Formula & Symmetry & System & Functional & Remark & Result \\
\hline
silicon & - & In–Te defect pair (In$_\text{Si}$–Te$_\text{Si}$), charge 0, spin 1/2, about C3v symmetry, nucleus: Si with 4 Si at 2.35 to 2.36 Å, 3.63 Å from the atom with the most spin, mean of 6 alike & PBEsol on HSE06 geometries & the cell is far too small for this state & site spin magnetisation (Voronoi-cell integration) 0.011 electrons \\
amorphous ternary oxide containing gallium and zinc in a mole ratio of 1 to 5 & - & O atom (bonded to 4 Zn; 3.89 Å from the defect) at interstitial H (charge -1; as H on metal; nearest metals Zn at 1.7 Å, Zn at 1.7 Å, Ga at 2.9 Å, Zn at 3.2 Å and Zn at 3.2 Å) & r²SCAN & not checked against measurements; a learned potential made the glass; usually not the lowest form at this charge; without the cell's charged background, about 0.2 eV higher per unit of positive charge; with the core hole its sign may differ & initial-state contribution to the O 1s binding energy shift from the average over O atoms in the defect-free film -0.26 eV; defect-induced initial-state shift in the O 1s binding energy of the same atom -0.12 eV \\
gaseous Ni(CH3CH(CH3)O)(acac) & - & acac: acetylacetonate & PBE0-D3(BJ)//ωB97X-D3(BJ) & the singlet is spin-contaminated, so the true gap may be twice this & singlet–triplet gap (E$_{S}$ − E$_{T}$) 32.5 kJ/mol \\
monolayer of MoS2, then modified (S replaced by 2 O: 2.9 per nm²) & - & recoil ejection of MoO from the surface, kick along the outward normal to the group MoO as a whole, which has 1 Mo-S and 3 Mo-O bonds to the surface and whose Mo lies 1.53 Å below the highest atom, 1.40 nm² cell at 0 K, one trajectory after a recoil of 9.188 eV & r2SCAN molecular dynamics & - & outgoing polar angle θ$_{out}$ of MoO$_{3}$S at the point of escape 27 degrees; lateral KE of the ejected MoO$_{3}$S as it comes clear 0.23 eV; internal (rotational + vibrational) kinetic energy of the ejected MoO$_{3}$S as it comes clear 0.53 eV; E$_{kin}$ of the slab at the instant the ejected MoO$_{3}$S clears the surface 0.88 eV; largest slab-atom displacement at the moment the ejected MoO$_{3}$S comes clear 0.49 Å \\
reaction Zr(CH3O)(MeCp)2(CH3)* + H* → Zr(CH3O)(MeCp)2* + CH4* on Al-terminated D023-ZrAl3(110) & - & - & r2SCAN+rVV10//rev-vdW-DF2 & this method puts whole depositions too far uphill & reaction energy at infinite separation of the adsorbed species -0.77 eV \\
added P atom in a-Ru$_{50}$Ta$_{50}$ & - & relaxed from the largest voids, mean over sites & RPBE on r2SCAN geometries & not checked against measurements; a learned potential made the glass & solution energy with respect to elemental bulk P -1.54 eV; solution energy at the easiest hop's saddle against bulk P -0.50 eV \\
BPSG (Si$_{28}$B$_{6}$P$_{4}$O$_{75}$ model, Si:B:P = 14:3:2) & - & reaction B-O + H2S → B-SH + H-O of one molecule with one B-O bond, at one 1.36 Å bond picked for a low product, with the attacked B bonded to 3 O, and the leaving O to 1 B and 1 Si at an angle of 149° to the bond, at the transition state & r2SCAN+rVV10 & the glass is a bond-switching model & imaginary frequency ν‡ with the rest of the glass network frozen 1080 cm^-1; r(B_attacked–O_leaving) 1.57 Å; B–S distance (attacked atom to the molecule's S) 2.08 Å; r(S_mol···H_transferred) 1.62 Å; distance between the leaving-group oxygen and the transferring hydrogen 1.25 Å \\
Y in place of Hf at the 180° domain wall on (010) in polar orthorhombic (Pca21) HfO2 & - & with the tetragonal pattern kept and the polar layers in register, at -2% biaxial strain across the polar axis, charge -1, defect at (0, 0, 0) of the non-polar parent's cell, one defect per 52 Å² of wall & PBEsol on r2SCAN+rVV10 geometries & not checked against measurements; uncorrected for its images' field, which can attract the wall & absolute energy difference between the two domains 0.000 eV \\
gas-phase negative ion formation via e⁻ + AsH$_{2}$(NiPr$_{2}$) → AsH(NiPr$_{2}$) + H⁻ & - & - & CCSD(T)//ωB97X-D3(BJ) & not checked against measurements & E$_{th}$ (thermochemical, 0 K) 2.04 eV \\
oxidation of the Si-C linkage of the cluster Si(OH)F$_{2}$-CH$_{3}$, modelling a low-dielectric-constant organosilicate, by aqueous H$_{2}$O$_{2}$ in the presence of F⁻ & - & 3 further explicit waters, etchant at 1 mol/L, its parts already together, multistep oxidation & PBE0-D3(BJ)/SMD//B3LYP-D4 & this method missed its lab check & overall free-energy barrier ΔG‡ (25 °C, largest climb from the reactants or any earlier minimum) 111.5 kJ/mol; decadic logarithm of the Eyring–Polanyi rate per bond in s⁻¹ at 25 °C with the pre-formed etchant complex at 1 mol dm⁻³ -6.7 \\
α-cristobalite SiO2(101) with 4.9 single silanols per nm² & - & band of the O-H stretch of hydrogen-bonded OH bonded to Hf (mixed with the O-H stretch of weakly hydrogen-bonded OH bonded to Si; one mode per cell) at the reacting site after the step O-HfBr3* + H2O → O-HfBr2(OH)* + HBr (earlier: HfBr4 binds at O-H and loses Br as HBr), 1.6 nm² cell & r2SCAN+rVV10 & the product may have lower forms & average length of the bonds undergoing the stretching vibration 0.968 Å; Cartesian interatomic force constant along the bond 45.9 eV/Å²; proportion of the band due to the named motion 59 %; H···O H-bond distance 1.93 Å \\
thermal ALD of Cu on Cu(111) from [Cu(iPr-amd)]2, then (CH$_{3}$)$_{3}$CNH$_{2}$ & - & doses: 10 Pa for 2 s then 100 Pa for 10 s, with 5 s purges, iPr-amd: N,N'-diisopropylacetamidinate & a mean-field microkinetic model on optB88-vdW//rev-vdW-DF2 (worse than guessing on published processes) & this model missed its lab check; the precursor already loosens a ligand as it lands; the model has no sink for the precursor's carbon, so any that stays limits growth; unlimited, CVD-like growth from an endless supply of gas & net Cu gain per ALD cycle at a substrate temperature of 100 °C 11 atoms/nm²; net Cu gain per ALD cycle at a substrate temperature of 200 °C 440 atoms/nm²; net Cu gain per ALD cycle at a substrate temperature of 300 °C 8400 atoms/nm² \\
Ga$_{2}$O$_{3}$ (amorphous) & - & Ga atom (bonded to 5 O; 3.58 Å from the defect) at an O vacancy holding one H (charge +1; as H on metal; the missing O was bonded to 3 Ga; nearest metals Ga at 1.9 Å, Ga at 2.0 Å, Ga at 2.4 Å, Ga at 2.8 Å and Ga at 3.6 Å) & r²SCAN & not checked against measurements; a learned potential made the glass; without the cell's charged background, about 0.2 eV higher per unit of positive charge; with the core hole its sign may differ & initial-state contribution to the Ga 1s binding energy shift from the average over Ga atoms in the defect-free film -0.09 eV; defect-induced initial-state shift in the Ga 1s binding energy of the same atom 0.11 eV \\
amorphous In-Ga-Zn oxide (In:Ga:Zn = 3:1:1) & - & O atom (neighbours Zn at 1.98 Å (which has 5 O), Zn at 2.08 Å (6 O), In at 2.14 Å (5 O), In at 2.18 Å (5 O)), defect-free, quenched sample 8 & r2SCAN ΔSCF & not checked against measurements; a learned potential made the glass & oxygen 1s core-level binding energy minus its mean value in the film without defects -0.31 eV \\
a-HfO$_{2}$ (6.7 OH/nm²) & - & F atom (bonded to S, and to Hf of the surface) of intact adsorbed SF4, coverage 0.84 per nm² & r2SCAN ΔSCF on r2SCAN+rVV10 geometries & its lab check passed, but had no case like this; one small patch, and a learned potential made the glass & F 1s core-level binding energy (CLBE, from the surface's pre-adsorption vacuum level, aligned to one measured peak) 690.09 eV \\
antipolar orthorhombic (Pbca) HfO2 with La on 6.25% of the cation sites, compensating vacancies on 1.56% of the O sites and uncompensated vacancies on 3.12% of the O sites & - & stress-free, one quasi-random Hf30La2O61 cell & HSE06 on r2SCAN+rVV10 geometries & not checked against measurements & ΔE relative to the polar Pca2_1 phase -9.3 meV per formula unit \\
gas-phase formation of Ta(PH$_{2}$)Cl$_{4}$ and HCl from TaCl$_{5}$ and PH$_{3}$ by protonolysis & - & - & r2SCAN-D4//ωB97X-D3(BJ) & the same calculation in ωB97M-V missed its lab check on activation energies; the saddle lies below the separated products & 298 K activation enthalpy for the singlet channel measured from the separated-reactant asymptote 80.7 kJ/mol \\
Ir in place of one Si atom 0.5 Å below the Si-terminated tetragonal MoSi2(112) surface & - & - & rev-vdW-DF2 & metastable, as a structure with a displaced host atom lies lower & vertical offset of Ir above the highest atoms of the clean substrate -0.15 Å; deviation of the iridium atom from the regular lattice position 0.33 Å; r(Ir–nearest Si) 2.34 Å; r(Ir–nearest Mo) 2.75 Å; Bader charge of the iridium atom -1.20 e; greatest distance moved by a host atom 0.54 Å \\
reaction Al(C$_{2}$H$_{5}$)$_{2}$* → Al(C$_{2}$H$_{5}$)* + C$_{2}$H$_{5}$* on Al/Cu-terminated θ-CuAl$_{2}$(101) & - & - & r2SCAN+rVV10//rev-vdW-DF2 & this method puts whole depositions too far uphill & reaction energy at infinite separation of the adsorbed species -0.34 eV \\
pristine Ru(0001) & - & gain peak (mostly the antisymmetric deformation of CH3 bonded to Pt) in the infrared difference spectrum (after less before, reacting groups only, field normal to the surface, 20 cm-1 line width) of the step Pt(MeCp)Me3 → C9H15Pt* + H* (Pt(MeCp)Me3 dissociates at a C-H bond of the ring's methyl), 1.0 nm² cell & r2SCAN+rVV10 & not checked against measurements; the product may have lower forms & IR intensity increase ΔI per cell, as one line of the same peak height 6.9 km/mol \\
ferroelectric LiNbO3 & R3c & Re on Nb's site & r²SCAN & this charge state isn't settled & net atomic charge of Re from Bader analysis, defect charge state -4 2.15 e \\
zirconium silicate & I4$_{1}$/amd, no. 141 & Mg on the Si site & r2SCAN with HSE06 band edges + a polaron self-interaction correction & the host's gap may be too narrow; the carriers probably lie mostly on the host's atoms & transition level ε(−2/−1) measured from the VBM 1.69 eV; transition level ε(−2/−1) measured down from the CBM 4.75 eV \\
single-layer MoS$_{2}$ with an amorphous HfO$_{2}$ overlayer & - & O atom (bonded to 1 H at 0.99 Å and 3 Hf at 2.27 to 2.29 Å; bonded to the added H; 5.0 Å into the amorphous HfO2 from the interface) at interstitial H (charge +1; 5.4 Å into the amorphous HfO2 from the interface) in a stack & HSE06 ΔSCF on HSE06+D3(BJ) geometries & atoms' shifts narrowly missed their lab check; one small model of the interface & O 1s binding energy shift relative to the average inside the defect-free amorphous HfO$_{2}$ 1.66 eV \\
gallium phosphide & - & Si on the P site, charge 0, spin 1/2, about Cs symmetry, nucleus: Ga with 1 Si at 2.36 Å and 3 P at 2.36 to 2.38 Å, 2.36 Å from the atom with the most spin & PBEsol on HSE06 geometries & probably depends on the cell's size; sensitive to the k-mesh & site spin magnetisation (Voronoi-cell integration) 0.002 electrons \\
SiCl$_{3}$CH$_{3}$* dissociation into CH$_{3}$* and SiCl$_{3}$* on the Co/Si-terminated CoSi$_{2}$(110) surface & - & - & RPBE//rev-vdW-DF2 & a lower path, on which other bonds change too, may exist & transition-state level on the energy profile, with the gas-phase reactant as zero 2.37 eV \\
amorphous InGaZnO$_{4}$ with a surface OH density of 6.9 nm⁻² & - & band of the O-H stretch of weakly hydrogen-bonded OH bonded to Ga (one mode per cell) at the reacting site before the step O-H* + TiCl4 → O-TiCl3* + HCl, 1.2 nm² cell & rev-vdW-DF2 & one small patch, and a learned potential made the glass & average length of the bonds undergoing the stretching vibration 0.974 Å \\
gaseous SnH2Me & - & name: dihydrido(methyl)tin & binary-encounter-Bethe (BEB) theory on G0W0 levels//ωB97X-D3(BJ) & this method missed its lab check & maximum total electron ionization cross section σ$_{max}$ 8.73 Å² \\
wurtzite AlN & P63mc & Ce on Al's site, charge +1 & r2SCAN + T-matrix & not checked against measurements; the defect's scattering is probably a little low; a charged defect's resonance can depend on the cell's size & f$_{res}$,min from the phonon scattering phase shifts, sharp or broad resonance 2.7 THz \\
added K atom in a-Ni$_{60}$Nb$_{40}$ & - & relaxed from the largest voids, mean over sites & r²SCAN & this method missed its lab check; a learned potential made the glass; single hops understate the barrier to diffusion & lowest single-hop migration barrier 1.61 eV \\
vacancy-compensated Ho-doped Pca2₁ ZrO$_{2}$, Ho on 6.25% of cation sites and vacancies on 1.56% of O sites & - & stress-free, one quasi-random Zr30Ho2O63 cell, uniform polarization reversal through the tetragonal structure & LDA & not checked against measurements & ferroelectric switching barrier 26.4 meV per formula unit; ΔE between final and initial polarization states, E$_{final}$ − E$_{initial}$, with dopants kept on their original sites 12.4 meV per formula unit; ferroelectric polarization P$_{s}$ along c, half of the total reversal 2P_s 50.4 μC/cm2 \\
zinc selenide & F$\bar{4}$3m, no. 216 & N_Se at the Zn core of the 30° Shockley partial dislocation, Burgers vector 1/6⟨112⟩, line along ⟨110⟩, glide plane (111), core structure: glide set, unreconstructed, one defect per 16.0 Å of line & HSE06 on r2SCAN geometries & the same calculation in r2SCAN missed its lab check in Si; includes the potential of a charged line, which depends on the cell & segregation energy to the dislocation for charge state -1, sign chosen so that positive means attraction 0.85 eV \\
amorphous ternary oxide containing gallium and zinc in a mole ratio of 1 to 2 & - & O atom (bonded to 3 Ga at 1.87 to 1.89 Å), defect-free, quenched sample 3 & r2SCAN with semicore states & such values missed their lab check; a learned potential made the glass & ¹⁷O NMR quadrupolar coupling parameter C_Q 6.17 MHz \\